Simulation summary

| formula | symmetry | system | method | remark | surface energy per unit area [J/m^2] |
|---|---|---|---|---|---|
| Zr3MnAl3Si2 | P-62m | (10-10) surface, 22.7 Å film | r2SCAN+rVV10 | - | 1.89 |
| LuCuO$_{3}$ | No. 62 | (100) face, 6.1 Å thick layer | r2SCAN+D3(BJ)-ATM | - | 1.36 |
| MoGaO$_{4}$ | No. 109 | (110) face, 4.6 Å thick layer | DFT-PBEsol | - | 0.88 |
| IrPtGe$_{2}$ | No. 11 | (010) face, 3.7 Å thick layer | HISS | doubtful: it includes the strain energy of another functional's geometry | 1.34 |
| TiPo | No. 194 | (11$\bar{2}$0) face, 7.4 Å thick layer | r2SCAN+D3(BJ)+SOC | doubtful: it includes the strain energy of another functional's geometry | 0.75 |
| BaNiCu$_{2}$ | No. 166 | (11$\bar{2}$0) face, 6.2 Å thick layer | DFT-r2SCAN | - | 0.99 |
| LiCaBi | No. 62 | (100) face, 3.8 Å thick layer | DFT-PBEsol | - | 0.61 |
| Zr$_{2}$Co$_{3}$Al | No. 194 | (10$\bar{1}$0) face, 4.4 Å thick layer | DFT-PBEsol | - | 2.48 |
| Sc$_{6}$PtSe$_{5}$ | No. 12 | (010) face, 17.2 Å thick layer | DFT-HSE06 | doubtful: it includes the strain energy of another functional's geometry | 0.77 |
| Cs2PoCl2Br4 | I4/mmm | (101) surface, 18.8 Å film | DFT-HSE06 | - | 0.04 |
| BaIn | Cmcm | (010) surface, 18.7 Å film | DFT-r2SCAN | - | 0.37 |
| (100) AgNbSe₃ surface | No. 63 | 3.5 Å thick layer | DFT-HSE06 | doubtful: it includes the strain energy of another functional's geometry | 0.43 |
| SnHg$_{3}$S$_{4}$ | No. 121 | (100) face, 9.0 Å thick layer | PET-OMat-S (machine-learned potential) | - | 0.20 |
| Mg$_{2}$FeGa$_{3}$ | No. 63 | (010) face, 8.5 Å thick layer | optPBE-vdW | doubtful: it includes the strain energy of another functional's geometry | 1.29 |
| V3Au2 | I4/mmm | (110) surface, 4.3 Å film | TM | doubtful: it includes the strain energy of another functional's geometry | 2.11 |
| CdSnGe$_{2}$O$_{6}$ | No. 15 | (010) face, 10.0 Å thick layer | SevenNet-l3i5 (machine-learned potential) | - | 0.30 |